Computed values

Within HSE06 hybrid DFT, Mn at the Nb position (MnNb) in hexagonal lithium niobite (LiNbO2) (space group #194) (1 out of 8) is found to have a calculated gap between filled and empty levels of 0.588 eV, a net spin moment of the cell of 2 μB and a largest spin moment on one atom of 3.916 μB.
Within LC-ωPBE, N substituting for O (site 4 of 7) in Mg4Zn3O7 (space group Imm2) (2.86% N) is found to have a calculated gap between filled and empty levels of 7.576 eV, a net spin moment of the cell of 1 μB and a largest spin moment on one atom of 0.607 μB.
Within r2SCAN+rVV10+SOC, Cd at the Ge position (CdGe) (6-fold site) in rhombohedral Al6Ge5 (space group #167) (1 out of 20) is found to have a calculated gap between filled and empty levels of 0.000 eV.
Within M06-SX, Cu at the Mg position (CuMg) (site 2 of 2) in orthorhombic Mg6CdZnO8 (space group #65) (1 out of 12) is found to have a calculated gap between filled and empty levels of 3.758 eV, a net spin moment of the cell of 1 μB and a largest spin moment on one atom of 0.775 μB.
Within GGA-PBEsol, rhombohedral Cd2Zn3S2Te3 (space group #160) is found to have a calculated gap between filled and empty levels of 0.048 eV.
Within DFT-LDA, Te at the I position (TeI) in hexagonal zirconium triiodide (ZrI3) (space group #193) (5.56% Te doping) is found to have a calculated gap between filled and empty levels of 0.000 eV.
Within r2SCAN meta-GGA, Ni at the Al position (NiAl) in tialite (aluminium titanate) (1 out of 12) is found to have a calculated gap between filled and empty levels of 0.666 eV.
Within HSE06 hybrid DFT, a neutral O vacancy (site 2 of 4) in NaCu2H2Se2O10 (space group C2/m) (34-atom cell) is found to have a calculated gap between filled and empty levels of 0.000 eV, a net spin moment of the cell of 2 μB and a largest spin moment on one atom of 0.628 μB.
A neutral Cu interstitial defect (Cu_i) in monoclinic Li2MoOF5 (space group #8) (27-site supercell) was studied in revM11, where its calculated gap between filled and empty levels equals 6.719 eV, its net spin moment of the cell equals 4 μB and its largest spin moment on one atom equals 1.741 μB.
Within MS0, Rh at the Be position (RhBe) in beta-beryllia (1 out of 16) is found to have a calculated gap between filled and empty levels of 1.827 eV.
Within rVV10, Ge at the S position (GeS) in rhombohedral gallium(II) sulfide (GaS) (space group #166) (1 out of 14) is found to have a calculated gap between filled and empty levels of 0.250 eV.
A neutral vacant Te site (Va_Te) in orthorhombic VTe4 (space group #66) (30-site supercell) was studied in r2SCAN+D3(BJ) (remark: doubtful: the moment doesn't fit the electron count, so bands are partly filled on this k-mesh), where its calculated gap between filled and empty levels equals 0.000 eV.